Computed values

SiH3SiH2 on (CH3)3CN-precovered Mo(110) (2.9 (CH3)3CN/nm²), 1.75 nm² surface supercell; RPBE//rev-vdW-DF2 (remark: the same calculation in rev-vdW-DF2 missed its lab check on clean surfaces; an adsorbed state may be short-lived; the clean surface's cell may differ in width); adsorption energy difference from the bare surface (positive if weaker) 0.76 eV